Formula; Symmetry; Method; Remark; Electron effective mass [m_e]
TlAlPAs; Cm; DFT-r2SCAN; -; 0.07
triclinic Ag4TiGeS6; P1; r2SCAN+SOC; doubtful; 1.94
monoclinic InGa2Al2As5; Cm; DFT-r2SCAN; -; 0.08
orthorhombic Al2S2Se; Imm2; DFT-r2SCAN; -; 0.40
orthorhombic SrInAlTe2Se2; Pnc2; DFT-PBEsol; -; 0.22
orthorhombic ordered Ga0.5Al0.5Sb; Pmc21; DFT-r2SCAN; doubtful; 0.24
rhombohedral Na2MgC2O6; R-3m; DFT-r2SCAN; -; 0.88
MgPb2S2Se; Immm; AM05; -; 0.22
rhombohedral Rb2AuI; R3m; mTASK; -; 0.90
orthorhombic FrCs3Br4Cl4; Amm2; DFT-PBEsol; -; 1.10
MgLaNS; P4/mmm; DFT-PBEsol; doubtful: the gap is so narrow that the bands may be inverted; 0.27
triclinic In2AlGaS6; P1; EV93; -; 0.33
trigonal LaSc2LuO6; P3m1; mTASK; -; 1.25
monoclinic ScSbSe3; P21/m; DFT-PBEsol; -; 0.60
orthorhombic MgGeZn2SO3; Pmm2; TASK; doubtful; 0.68
trigonal MoZnInF6; P312; r2SCAN+rVV10; doubtful; 0.92